DFT results

Formula & Symmetry & Case & Method & Remark & Result \\
\hline
beta-Ga2O3 & C2/m & C on O's site, charge -1, spin 1/2, on the O site with 3 Ga at a mean 1.87 Å, about Cs symmetry, nucleus: Ga with 1 C at 1.90 Å and 5 O at 1.97 to 2.24 Å, 1.9 Å from the atom with the most spin & PBEsol on HSE06 geometries & - & ⁶⁹Ga nuclear quadrupole coupling eQV_zz/h -58.1 MHz; integrated spin magnetization in the atom's Voronoi volume 0.009 electrons \\
amorphous ternary oxide containing gallium and zinc in a mole ratio of 1 to 2 & - & Ga atom (bonded to 5 O; to 4 O without the defect; 3.44 Å from the defect) at interstitial H (charge -1; as a hydroxyl; nearest metals Zn at 2.4 Å, Zn at 2.5 Å, Zn at 2.6 Å, Zn at 2.6 Å and Ga at 3.2 Å) & LAK on r2SCAN geometries & such values missed their lab check; a learned potential made the glass; metals trap two of the electrons, and in HSE06 such forms are almost never as stable as charge +1; includes a lasting rearrangement of the glass & ⁷¹Ga quadrupolar coupling constant C_Q 16.6 MHz \\
amorphous ternary oxide containing indium and gallium in a mole ratio of 1 to 2 & - & Ga atom (neighbours O at 1.84, 1.86, 1.86 and 1.89 Å; nearest metal Ga at 3.22 Å; 2.24 Å from the defect) at interstitial H (charge +1; as a hydroxyl; nearest metals Ga at 2.2 Å, Ga at 2.4 Å, Ga at 2.5 Å, In at 2.9 Å and Ga at 3.3 Å) & LAK ΔSCF on r2SCAN geometries & not checked against measurements; a learned potential made the glass; without the cell's charged background, about 0.2 eV higher per unit of positive charge & ΔBE(Ga 2p) relative to the Ga mean in the defect-free film 0.17 eV \\
t-phase HfO₂ (P42/nmc) with 6.25% Lu (cation-site basis) and 1.56% compensating O vacancies (O-site basis) & - & clamped to the polar phase's (111) plane at +2% biaxial strain, in its own lowest orientation, one quasi-random Hf30Lu2O63 cell & r2SCAN+rVV10 & not checked against measurements; the tetragonal cell is distorted, and is tetragonal only on average & smallest pseudocubic lattice constant 5.085 Å; intermediate pseudocubic lattice parameter 5.099 Å; long-axis lattice parameter of the pseudocubic cell 5.198 Å \\
tetragonal (P4mm) PbZr₀.₅Ti₀.₅O₃(001) sandwiched between short-circuited V(001) electrodes & - & 16 cation planes thick, ending in (Zr,Ti)O2 below and PbO above, ordered alloy, bcc V strained to fit the film, single domain & RPBE on r2SCAN+rVV10 geometries & not checked against measurements; the electrode is strained by up to 5.3%; a band edge is near the Fermi level in r2SCAN+rVV10, so carriers may spill into the film; an interface reacted; carriers spilled into the film in r2SCAN+rVV10, so barriers and fields reflect a pinned band edge, not the interface & ferroelectric modulation of the two-interface mean electron barrier (P↑ minus P↓) -0.08 eV \\
titanium trialuminide & I4/mmm & Br bound to the Al vacancy, the lowest of the inequivalent Al sites & PBEsol on rescaled r2SCAN geometries & not checked against measurements & log₁₀(N_vac/N_host) for a trapped Br fraction of 0.5 at T = 100 °C -71.9; log₁₀(N_vac/N_host) for a trapped Br fraction of 0.5 at T = 400 °C -39.7; log₁₀(N_vac/N_host) for a trapped Br fraction of 0.5 at T = 800 °C -24.7 \\
Si₃₂P₄O₇₄ supercell representing PSG with Si/P = 8 & - & reaction P=O + H2 → P(H)-OH of one molecule with one P=O bond, at one 1.45 Å bond picked for a low product, with the attacked P bonded to 4 O, and the double bond's O to 1 P & r2SCAN+rVV10 & the glass is a bond-switching model; other bonds change too; the highest of 2 saddles; rough, as the saddle's unstable mode wasn't resolved; a higher saddle may lie on the way & zero-point correction to ETS, with the free gas and the empty glass as reference 0.24 eV \\
O vacancy near the amorphous Y₂O₃/amorphous SiO₂ interface & - & 1.3 Å into the amorphous Y2O3 from interface 1, total charge 0, reaction: among the atoms of the O vacancy + H2, a step that breaks Y-O, Y-H, Y-O and Y-H and forms Y-H, Y-O, Y-H and Y-H & r2SCAN+rVV10 & one path at one site in one model; a more direct path may be much lower; an end point may not be fully relaxed; more than one step, with one saddle converged; not checked against measurements & transition-state energy relative to the isolated neutral site and gas-phase H₂ -0.62 eV \\
amorphous ternary oxide containing indium and gallium in a mole ratio of 2 to 1 & - & O atom (bonded to 3 In and 1 Ga; 2.78 Å from the defect) at an O vacancy (charge +2; the missing O was bonded to 2 In and 1 Ga; nearest metals Ga at 2.0 Å, In at 2.3 Å, In at 2.6 Å, Ga at 2.9 Å and Ga at 3.7 Å) & LAK on r2SCAN geometries & such values missed their lab check; a learned potential made the glass & ¹⁷O quadrupolar coupling constant C_Q -3.77 MHz \\
amorphous In-Zn oxide (In:Zn = 5:1) & - & Zn atom (bonded to 3 O; to 4 O without the defect; 2.40 Å from the defect) at interstitial H (charge -1; as a hydroxyl; nearest metals Zn at 2.4 Å, In at 2.6 Å, In at 2.6 Å, In at 2.7 Å and In at 2.9 Å) & r2SCAN & such values missed their lab check; a learned potential made the glass; metals trap two of the electrons, and in HSE06 such forms are almost never as stable as charge +1; includes a lasting rearrangement of the glass & ⁶⁷Zn quadrupolar coupling constant C_Q -8.1 MHz; EFG asymmetry parameter η 0.64 \\
In-Ga-Zn oxide (amorphous, 3:2:1 metal atomic ratio) & - & Zn atom (bonded to 5 O; 3.06 Å from the defect) at an O vacancy with one H 2.9 Å away (charge -1; as H on metal; the missing O was bonded to 1 In, 1 Ga and 2 Zn; the metals nearest to the vacant site are Ga at 1.7 Å, In at 1.9 Å, Zn at 2.2 Å, Zn at 2.3 Å and In at 3.6 Å) & HSE06 on r2SCAN geometries & such values missed their lab check; a learned potential made the glass; it may ionize in a larger cell; metals trap two of the electrons, and in HSE06 such forms are almost never as stable as charge +1 & ⁶⁷Zn quadrupolar coupling constant C_Q -11.7 MHz \\
the gas-phase protolysis YCl3 + (CH3)3CNH2 → Y((CH3)3CNH)Cl2 + HCl & - & - & collision-limit rate theory on ωB97M-V//ωB97X-D3(BJ) & this method missed its lab check on rates; no saddle was found, and the real rate may be far lower; the pair may be trapped as a complex & upper bound on log₁₀(k∞/k_coll) at 100 °C -15.9; upper bound on log₁₀(k∞/k_coll) at 200 °C -12.7; upper bound on log₁₀(k∞/k_coll) at 300 °C -10.6; upper bound on log₁₀(k∞/k_coll) at 400 °C -9.2 \\
4H-SiC & P63mc & C on Si's site next to F on C's site, 4H polytype, charge 0, spin 1/2, on the hexagonal site of Si and the quasi-cubic site of C, about Cs symmetry, nucleus: C with 1 C at 1.57 Å and 3 Si at 1.90 to 1.95 Å, 1.57 Å from the atom with the most spin, mean of 2 alike & HSE06 & - & smallest-magnitude principal value of the ¹³C hyperfine tensor -15.4 MHz; principal ¹³C hyperfine coupling constant of intermediate magnitude -19.9 MHz; largest-magnitude principal value of the ¹³C hyperfine tensor -21.9 MHz; core-polarization correction to the ¹³C Fermi-contact hyperfine coupling 1.06 MHz \\
antimony in place of an molybdenum atom in amorphous MoN & - & mean over sites & RPBE on r2SCAN geometries & not checked against measurements; a learned potential made the glass; other atoms move most in some hops; some hops don't start from their lowest state; sites were chosen for an easy hop of the host's atom & jump barrier into an adjacent molybdenum vacancy 0.57 eV \\
oxidation of the Si–Si bond in the silicon cluster model SiH(SiH₃)(OH)-SiH₃ by ClO⁻ in aqueous solution & - & 3 further explicit waters, etchant at 1 mol/L, a second alternative to the lowest path found, multistep oxidation & ωB97M-V/C-PCM//B3LYP-D4 & this method missed its lab check; only the oxidant's O transfer was searched, and its Cl transfer may be much faster & maximum Gibbs energy rise from the reactants or any minimum to a later transition state at 25 °C 43.6 kJ/mol \\
InP(110) slab, initially bare, with Br surface coverage of 2.7 atoms per square nanometre & - & reaction 1/2 Br2(g) → Br(surface), 1.47 nm² cell & rev-vdW-DF2//r2SCAN+rVV10 & r2SCAN+rVV10 missed its lab check on metals; a rebuilt layer, which a real surface needn't reach & average ΔE of reaction over the coverage range from zero to the present coverage -1.65 eV; average reaction energy from 1.4 per nm² to this coverage -1.95 eV \\